DFT results

AlAs [P42/mnm], -2.4% uniaxial strain along [110] by LDA → strain energy 2.931 meV per atom, uniaxial stress (tension positive) -1.596 GPa
Tl2ZrF6 [#164], +2% biaxial strain in the (0001) plane by SevenNet-l3i5 (machine-learned potential) → strain energy 1.745 meV per atom, mean in-plane stress (negative in compression) 0.706 GPa
wurtzite MgTe, +1.5% biaxial strain in the (0001) plane by r2SCAN → strain energy 3.115 meV per atom, mean in-plane stress (negative in compression) 0.975 GPa
InAlSb2 [#156], -0.75% biaxial strain in the (0001) plane by PET-OMat-S (machine-learned potential) → strain energy 1.087 meV per atom, mean in-plane stress (negative in compression) -0.711 GPa
chalcopyrite CuInS2, -2% biaxial strain in the (100) plane by PBEsol → strain energy 3.995 meV per atom, mean in-plane stress (negative in compression) -1.560 GPa
ZnCN2 [R-3m], -2.4% biaxial strain in the (11-20) plane, other dimensions held by r2SCAN → strain energy 15.49 meV per atom, mean in-plane stress (negative in compression) -10.08 GPa
InBSb2 [#115], +1% uniaxial strain along [100] by PET-OMat-S (machine-learned potential) → strain energy 0.412 meV per atom, uniaxial stress (tension positive) 0.552 GPa
Mg2Si2PSbAs2 [#5], +3% biaxial strain in the (001) plane, other dimensions held by PBEsol → strain energy 17.94 meV per atom, mean in-plane stress (negative in compression) 3.757 GPa
Hf2Ge [I4/mcm], -1% uniaxial strain along [110] by PET-MAD-S 1.6 (machine-learned potential) → strain energy 1.293 meV per atom, uniaxial stress (tension positive) -2.081 GPa
orthorhombic BaSi2 [Pnma], -1% uniaxial strain along [010] by PBEsol → strain energy 0.483 meV per atom, uniaxial stress (tension positive) -0.558 GPa
Mg2Zn3O5 [#139], +2% biaxial strain in the (001) plane by PET-OMAD-S+D3(BJ) (machine-learned potential) → strain energy 6.661 meV per atom, mean in-plane stress (negative in compression) 5.357 GPa
2H-WS2 [#194], +2.25% shear strain between [11-20] and [0001] by BEEF-vdW → strain energy 0.177 meV per atom, shear component of the stress tensor 0.118 GPa
chalcopyrite-type CuPN2, +2.4% uniaxial strain along [001] by AM05 → strain energy 3.606 meV per atom, uniaxial stress (tension positive) 5.138 GPa
GeSi5 [#119], -0.8% uniaxial strain along [001] by PBEsol → strain energy 0.473 meV per atom, uniaxial stress (tension positive) -0.922 GPa
Al3AsSb2 [#119], +3% uniaxial strain along [001], other dimensions held by PBEsol+D3(BJ) → strain energy 6.563 meV per atom, uniaxial stress (tension positive) 2.653 GPa
B1 MgO, +1.5% uniaxial strain along [111] by PET-OMat-S (machine-learned potential) → strain energy 2.194 meV per atom, uniaxial stress (tension positive) 4.840 GPa
Hf2GeN [#194], +2.4% biaxial strain in the (0001) plane by r2SCAN-L (remark: doubtful) → strain energy 10.35 meV per atom
MgGeN2 [#122], -1.2% biaxial strain in the (110) plane by r2SCAN → strain energy 3.459 meV per atom, mean in-plane stress (negative in compression) -3.682 GPa
Sr2AlO3H [#107], +3% biaxial strain in the (110) plane by PBEsol → strain energy 15.96 meV per atom, mean in-plane stress (negative in compression) 6.233 GPa
cassiterite (SnO2), +1.5% biaxial strain in the (100) plane, other dimensions held by PBEsol → strain energy 7.036 meV per atom, mean in-plane stress (negative in compression) 6.409 GPa
K2Na2MgZn3P4 [#42], +2% uniaxial strain along [100] by r2SCAN+D3(BJ)-ATM → strain energy 2.089 meV per atom, uniaxial stress (tension positive) 1.555 GPa
KAlSeTe [#24], +1.2% uniaxial strain along [010] by PBEsol+D3(BJ) (remark: doubtful: it relaxed to a cell whose proportions differ from the given one's by over 8%) → strain energy 0.560 meV per atom, uniaxial stress (tension positive) 0.538 GPa
WPtAg [#129], +2.4% biaxial strain in the (001) plane by EAM (force field) → strain energy 3.019 meV per atom, mean in-plane stress (negative in compression) 0.899 GPa
PbSnSSe [R3m], +2.4% biaxial strain in the (0001) plane, other dimensions held by r2SCAN (remark: doubtful: a control may not isolate what it is meant to, or may not be quite as described) → strain energy 9.815 meV per atom, mean in-plane stress (negative in compression) 2.408 GPa
CdO [Fm-3m], +1.6% biaxial strain in the (001) plane, other dimensions held by HISS → strain energy 6.746 meV per atom, mean in-plane stress (negative in compression) 5.022 GPa
ZrTe [P4/nmm], -1.2% biaxial strain in the (001) plane by r2SCAN+D3(BJ) → strain energy 4.773 meV per atom, mean in-plane stress (negative in compression) -2.599 GPa
In3Al3NP5 [P3m1], +1% uniaxial strain along [1-100] by rMS-RPBEl → strain energy 0.584 meV per atom, uniaxial stress (tension positive) 1.023 GPa
BaPt2As [#122], -3% uniaxial strain along [110] by LDA → strain energy 3.038 meV per atom, uniaxial stress (tension positive) -1.239 GPa
SnGeSiO6 [#149], -4.5% biaxial strain in the (0001) plane by r2SCAN+D3(BJ)-ATM → strain energy 70.69 meV per atom, mean in-plane stress (negative in compression) -27.84 GPa
monoclinic Ag2CO3, +1.5% biaxial strain in the (010) plane, other dimensions held by PET-OMat-S+D3(BJ) (machine-learned potential) → strain energy 2.334 meV per atom, mean in-plane stress (negative in compression) 1.893 GPa
wurtzite MgSe [#186], +0.75% uniaxial strain along [11-20] by LDA → strain energy 0.184 meV per atom, uniaxial stress (tension positive) 0.313 GPa
BaTa2O6 [#162], -3% biaxial strain in the (11-20) plane by SevenNet-l3i5 (machine-learned potential) → strain energy 12.50 meV per atom, mean in-plane stress (negative in compression) -4.163 GPa